{"compound": "ScGe2SbSe5", "space_group": "No. 156", "system": "freestanding sheet, 1L", "method": "rev-vdW-DF2", "remark": "doubtful", "electron affinity χ [eV]": 4.34}
{"compound": "FeAs2", "space_group": "Pnnm", "system": "neutral Li interstitial, 24-atom cell", "method": "DFT-PBE", "calculated HOMO-LUMO gap [eV]": 0.000}
{"compound": "Ag2CuSn", "space_group": "No. 11", "method": "DFT-PBEsol", "a-axis lattice constant [Å]": 4.879, "unit cell dimension b [Å]": 4.569, "c-axis length [Å]": 6.022, "mass density [g/cm^3]": 9.846, "average nearest-neighbor distance [Å]": 2.740, "β angle of the conventional unit cell [degrees]": 90.15}
{"compound": "Ge2BiSbTe5", "space_group": "No. 8", "system": "neutral antimony-on-bismuth antisite defect (Sb_Bi), vs. pure elements, 36 atoms/cell", "method": "PET-OMAD-S (machine-learned potential)", "formation enthalpy [eV]": 0.18}
{"compound": "PdSeS", "space_group": "No. 14", "system": "(010)-oriented surface, 8.6 Å slab", "method": "DFT-PBEsol", "average nearest-neighbor distance [Å]": 2.264, "z_max − z_min of the slab's atomic positions [Å]": 7.725, "min. internuclear distance [Å]": 2.069}
{"compound": "C38-type manganese aluminum germanide", "system": "(100)-oriented surface, 7.7 Å slab", "method": "DFT-PBEsol", "net magnetic moment μ [μB per atom]": 0.81}
{"compound": "lutetium nickel borocarbide (LuNi2B2C)", "space_group": "No. 139", "method": "DFT-PBE", "formation energy from the elements [eV per atom]": -0.51}
{"compound": "TaMoS3Te", "space_group": "No. 156", "system": "tantalum-site bismuth (Bi_Ta), substituted fraction x = 1/4", "method": "r²SCAN+D3(BJ)-ATM", "substitutional energy [eV]": 4.68}
{"compound": "ordered Ti0.5Zr0.5O2", "space_group": "No. 125", "method": "DFT-PBE", "volume [A^3/atom]": 10.7}
{"compound": "LaYTa2O8", "space_group": "No. 5", "system": "neutral copper at an interstitial site (Cu_i), 24 atoms per supercell", "method": "DFT-r2SCAN", "net spin magnetisation per cell [Bohr magnetons]": 1, "maximum site-projected spin moment [Bohr magnetons]": 0.064}
{"compound": "CoVTe4", "space_group": "No. 187", "system": "vanadium-site molybdenum (Mo_V), substituted fraction x = 1/4", "method": "DFT (LDA)", "N(E) within ~0.4 eV of EF [states/eV per atom]": 0.729, "near-EF spin polarization [%]": -7.62, "net spin magnetisation per cell [Bohr magnetons]": 1.415, "maximum site-projected spin moment [Bohr magnetons]": 0.534}
{"compound": "Ti2Ni2Cu2Al9", "space_group": "No. 156", "method": "DFT-PBE", "N(E) within ~0.4 eV of EF [states/eV per atom]": 0.471}
{"compound": "MoVS2Se2", "space_group": "P3m1", "system": "Br substituting for Se (next to 3 Mo), 1 in 8", "method": "PBE+D3(BJ)", "a-axis lattice constant [Å]": 3.209, "c-axis length [Å]": 12.07, "average distance from the dopant site to its 3 nearest neighbors [Å]": 2.578, "lattice volume change on a per-atom basis [%]": -0.874}
{"compound": "Hf6NiSb2", "space_group": "No. 157", "method": "DFT-PBE", "a-axis lattice constant [Å]": 7.723, "c-axis length [Å]": 3.622}
{"compound": "TaAl", "space_group": "No. 166", "system": "(10-10)-oriented surface, 5.1 Å slab", "method": "DFT-PBE", "average nearest-neighbor distance [Å]": 2.721, "z_max − z_min of the slab's atomic positions [Å]": 4.239, "min. internuclear distance [Å]": 2.672}
{"compound": "platinum dialuminide (PtAl2)", "system": "slab model of the (110) surface, ≈8-Å-thick layer", "method": "WC", "WF [eV]": 4.52}
{"compound": "Ti2CoPtSi2", "space_group": "P21/m", "system": "(010) surface, 7.4 Å film", "method": "MACE-MPA-0 (machine-learned potential)", "surface energy γ [J/m2]": 2.42}
{"compound": "rhombohedral elemental bismuth", "space_group": "No. 166", "system": "(0001)-oriented surface, 3.9 Å slab", "method": "WC", "electron affinity χ [eV]": 3.92}
{"compound": "RuMoIr2Si8", "space_group": "No. 10", "method": "DFT-PBEsol", "average distance from Mo to its 8 nearest neighbors [Å]": 2.492, "average distance from Ir to its 8 nearest neighbors [Å]": 2.483}
{"compound": "Mn2CoCuSb2", "space_group": "R3m", "method": "DFT-PBEsol", "N(E) within ~0.4 eV of EF [states/eV per atom]": 0.351, "near-EF spin polarization [%]": 60.38, "maximum site-projected spin moment [Bohr magnetons]": 3.718}
{"compound": "MoSiC2", "space_group": "No. 160", "system": "neutral oxygen at an interstitial site (O_i), 28 atoms per supercell", "method": "DFT-PBE", "max. displacement of host atoms [Å]": 0.501}
{"compound": "Ti", "space_group": "P6/mmm", "system": "(10-10) surface, 9.0 Å film", "method": "DFT-PBE", "N(E) within ~0.2 eV of EF [states/eV per atom]": 1.530}
{"compound": "ZrGa2", "space_group": "No. 65", "method": "DFT-PBE", "N(E) within ~0.4 eV of EF [states/eV per atom]": 0.355}
{"compound": "WReS4", "space_group": "No. 8", "system": "freestanding sheet, 2 ML", "method": "PBE+D3(BJ)", "WF [eV]": 4.29}
{"compound": "BaMoS4", "space_group": "No. 88", "system": "(001)-oriented surface, 8.1 Å slab", "method": "HSE06@PBE", "electron affinity χ [eV]": 3.97}
{"compound": "Mg2PCl", "space_group": "No. 156", "system": "(11-20)-oriented surface, 7.9 Å slab", "method": "DFT-PBE", "calculated E_gap [eV]": 1.52}
{"compound": "In2Al2N3P", "space_group": "No. 8", "system": "nitrogen-site carbon (C_N) (next to 2 Al), substituted fraction x = 1/12", "method": "MACE-MPA-0 (machine-learned potential)", "substitutional energy [eV]": 2.31}
{"compound": "BN", "system": "(10-10) film, about 9 Å thick, with In for the outermost B", "method": "PBE0@PBE", "remark": "doubtful: the step to a band edge, which was taken from another method's bands, may not hold here", "ionization energy [eV]": 5.14}
{"compound": "ordered In0.25Al0.5Ga0.25As0.25P0.25Sb0.5", "space_group": "No. 8", "method": "SevenNet-l3i5 (machine-learned potential)", "volume [A^3/atom]": 27.4}
{"compound": "lead dibromide (PbBr2)", "space_group": "No. 64", "system": "freestanding sheet, 3 ML", "method": "rev-vdW-DF2", "ionization energy [eV]": 7.01}
{"compound": "NaLuO2", "space_group": "I41/amd", "system": "(001) surface, 10.1 Å film", "method": "DFT-PBE", "average nearest-neighbor distance [Å]": 2.206, "z_max − z_min of the slab's atomic positions [Å]": 8.190, "min. internuclear distance [Å]": 2.100}
{"compound": "PtS", "space_group": "P42/mmc", "system": "neutral S-on-Pt antisite, under -1% of biaxial strain in the (001) plane, 32-atom cell", "method": "HSE06@PBE", "calculated largest gap near EF [eV]": 1.200, "calculated HOMO-LUMO gap [eV]": 1.200, "observed": "undoped PtS (tetragonal, B17, P42/mmc): optical gap = 0.8 eV (polycrystal)"}